[r2SCAN+U+rVV10] Ge2WF8 in P-1, No. 2: mean Ge Bader volume = 18.0 Å³, mean W Bader volume = 11.3 Å³, mean F Bader volume = 14.0 Å³
[r²SCAN] V4AlC2Sb in P-6m2, No. 187: mean V Bader volume = 9.9 Å³, mean Al Bader volume = 18.1 Å³, mean C Bader volume = 11.2 Å³, mean Sb Bader volume = 21.9 Å³
[r2SCAN+U] Ca2CoO4 in P21/c: spacing between the uppermost valence band and the next one of like spin = 0.00 eV
[r²SCAN] DyRhIn5 in P4/mmm, No. 123: plasma energy ħω_p = 4.92 eV, rms electron group velocity at E_F = 8.34 ×10⁵ m/s, ρ·λ = 18.1 ×10⁻¹⁶ Ω m², lowest plasma frequency ω_p = 4.09 eV, max. plasma freq. = 5.29 eV, resistivity–mean free path product along the best axis = 16.0 ×10⁻¹⁶ Ω m²